DFT results

orthorhombic La2NiBi (001) in #62, outermost layer La, subsurface Bi
functional: r2SCAN+rVV10
work function: 2.91 eV